| compound | space group | system | functional | computed smallest valence-to-conduction band gap at the same k-point [eV] |
|---|---|---|---|---|
| AgLi5Te3 | #189 | - | r²SCAN | 1.045 |
| alpha-GeTe | #160 | -1.2% uniaxial strain along [0001] | PBE | 0.475 |